In6S2Te7 (space group C2/m) was studied in PBEsol, where its energy of formation equals -0.29 eV per atom.